Computed values

BaSr₃Mg₂Si₄O₁₄ [Cm, monoclinic] was studied in HSE06 hybrid DFT, where its volume equals 14.2 Å³/atom.
HfTi₇Ta₄Fe₄ [C2/m, monoclinic] was studied in MACE-MPA-0 (machine-learned potential), where its volume equals 15.9 Å³/atom.
TiNi₃Al₆ [Amm2, orthorhombic] was studied in MACE-MPA-0 (machine-learned potential), where its volume equals 13.7 Å³/atom.
Within r²SCAN+rVV10, InGaS₂ [P2₁/m, monoclinic] is found to have a volume of 26.9 Å³/atom.
Sc₈MnFeAl₆ [I4/mmm, tetragonal] was studied in DFT (PBEsol), where its volume equals 17.8 Å³/atom.
Within r2SCAN meta-GGA, Sr₆SeTe₅ [C2/m, monoclinic] is found to have a volume of 36.6 Å³/atom.
Within PET-MAD-S 1.6+D3(BJ) (machine-learned potential), NaClF₂ [R3̄m, rhombohedral] is found to have a volume of 16.6 Å³/atom.
Cu₂CrS₄ [P4̄2m, tetragonal] was studied in r²SCAN+rVV10, where its volume equals 19.8 Å³/atom.
Ni₅Al₃ [Pbam, orthorhombic] was studied in r²SCAN+rVV10, where its volume equals 11.3 Å³/atom.
Bi₂Si₂O₇ [C2/m, monoclinic] was studied in r²SCAN+D3(BJ)-ATM, where its volume equals 13.7 Å³/atom.
Ba₃Sr₃SnGeO₂ [R3̄m, rhombohedral] was studied in DFT (PBEsol), where its volume equals 28.4 Å³/atom.
RbScPo2 [R-3m] was studied in r²SCAN+D3(BJ)-ATM+SOC, where its volume equals 36.3 Å³/atom.